DFT results

1. MoSBr (space group F-43m): SevenNet-l3i5 (machine-learned potential) enthalpy of formation -0.8 eV per atom